DFT results

intermetallic TiMo (P21/m), (0 0 1)-oriented surface, 5.1-Å-thick slab by DFT-PBE => work function Φ 3.42 eV
Ni2GeSi (P21/m), (0 1 0)-oriented surface, 3.4-Å-thick slab by DFT-PBE => work function Φ 4.31 eV
TiSiGe (F222), (1 1 0)-oriented surface, 8.4-Å-thick slab by DFT-PBEsol => work function Φ 4.07 eV
intermetallic Li2Sn5 (P4/mbm), (1 0 0)-oriented surface, 10.2-Å-thick slab by vdW-DF-cx => work function Φ 3.71 eV
molybdenum rhenium sulfide (MoReS4) (Pm), two-dimensional crystal, layer number N = 1 by PBE+D3(BJ) => work function Φ 4.47 eV
tantalum tungsten selenide (TaWSe4) (C2/m), two-dimensional crystal, N = 2 layers by DFT (LDA) => work function Φ 5.80 eV
WMoSi4 (Cmme), (110) surface, 3.9 Å film by DFT-PBEsol => work function Φ 5.01 eV
MoSTe, Sb substituting for Te in a sheet, 25% Sb doping by LAK (remark: doubtful) => work function Φ 5.76 eV
TaNb, (010) film, about 14 Å thick ({110} on the underlying cubic axes), with Ti for the outermost Nb by DFT-PBEsol => work function Φ 4.60 eV
MnP-type NiSi (Pnma), (001) surface, 11.3 Å film by DFT (LDA) => work function Φ 4.52 eV; vs experiment: NiSi (Pnma): work function = 4.82 eV
tricobalt tetraselenide, (001) surface slab, roughly 11 angstroms thick by DFT (LDA) => work function Φ 5.27 eV
titanium molybdenum nitride (TiMoN2) (P-3m1), (10-10)-oriented surface, 4.9-Å-thick slab by DFT-PBEsol => work function Φ 4.41 eV
scandium indium nitride (ScInN2) (P4/mmm), (1 1 0)-oriented surface, 11.5-Å-thick slab by DFT-PBEsol => work function Φ 3.98 eV
intermetallic VSn2 (Fddd), (0 1 0)-oriented surface, 7.1-Å-thick slab by DFT-r2SCAN => work function Φ 4.18 eV
intermetallic TaMo2 (Fmmm), (1 0 0)-oriented surface, 7.9-Å-thick slab by DFT-PBEsol => work function Φ 4.04 eV
Pb2Si (Imm2), (010) surface, 6.9 Å film by DFT (LDA) (remark: doubtful: the cells may differ in a second way, such as a distortion that only some of them made, so their differences needn't come from the stated change) => work function Φ 3.95 eV
Hf2ZrSe3Te3 (Cm), two-dimensional crystal, layer number N = 1 by PBE+D3(BJ) => work function Φ 4.87 eV
intermetallic Cu3Sn, (0001) surface slab, about 9 Å thick, with gold in place of the outermost tin by r2SCAN+D3(BJ) => work function Φ 4.76 eV
CuAl3 (C2/m), (010) surface, 8.3 Å film by PW91 => work function Φ 4.08 eV
B2 RuAl (Pm-3m), (110) surface, 12.7 Å film by DFT-PBEsol => work function Φ 4.80 eV
Ti2GeSi3 (P2/c), (0 0 1)-oriented surface, 6.4-Å-thick slab by DFT-PBEsol => work function Φ 3.95 eV
intermetallic LiAl3 (I4/mmm), (1 0 0)-oriented surface, 8.1-Å-thick slab by PW91 => work function Φ 4.00 eV
tin copper sulfide (SnCuS2) (P4mm), two-dimensional crystal, layer number N = 1 by rSCAN (remark: doubtful) => work function Φ 4.79 eV
cobalt nickel boride (CoNiB) (Ima2), (0 1 0)-oriented surface, 7.4-Å-thick slab by DFT-PBEsol => work function Φ 4.43 eV